Calculated properties

| crystal | space group | theory | formation energy from the elements [eV atom⁻¹] | lab value |
|---|---|---|---|---|
| rock-salt BaSe | Fm-3m | PBE+D3 | -2.11 | formation enthalpy = -364 kJ/mol (cubic) |
| cubic Laves phase CePt2 | - | rev-vdW-DF2 | -1.00 | - |
| delta-AuSn | P63/mmc | MACE-MPA-0 (a learned potential that was trained on PBE), at its own relaxed structure and not DFT's | -0.18 | formation enthalpy = -30.1 kJ/mol (NiAs type, 298 K) |
| covellite CuS | - | vdW-DF2 | -0.29 | formation enthalpy = -53.1 kJ/mol, or -0.275 eV/atom (298 K) |
| alpha-ThSi2-type LaSi2 | - | SCAN | -0.67 | formation enthalpy = -44.4 kcal/mol (298 K) |
| chalcopyrite ZnSnAs2 | I-42d | r2SCAN+rVV10 | -0.25 | formation enthalpy = -58.6 kJ/mol, or -0.152 eV/atom |
| monoclinic Cu2GeS3 | Cc | GGA-PBEsol | -0.36 | formation enthalpy = -213.7 kJ/mol (298 K, EMF) |
| monoclinic NaSb | P2_1/c | LAK | -0.40 | formation enthalpy = -15.8 kcal/mol (monoclinic, 298 K) |
| hexagonal HoMnO3 | P6_3cm | r2SCAN+D4 | -3.12 | - |
| orthorhombic K2O2 | Cmce | r2SCAN0 | -1.13 | formation enthalpy = -494.1 kJ/mol (298.15 K) |
| trigonal As2Mn2Zn | P-3m1 | BEEF-vdW | -0.04 | - |
| monoclinic B3Cd4LuO10 | Cm | vdW-DF2 | -2.25 | - |